1. trigonal Rh2PtGa3 (P-3m1, #164): r2SCAN N(EF) 0.70 per eV per atom
2. Ni2CuGe4 (R-3m): r2SCAN N(EF) 0.35 per eV per atom
3. rhombohedral CaPt5As (R-3, #148): r2SCAN N(EF) 0.55 per eV per atom
4. tetragonal Ni7SnAs2 (I4/mmm, #139): r2SCAN N(EF) 0.53 per eV per atom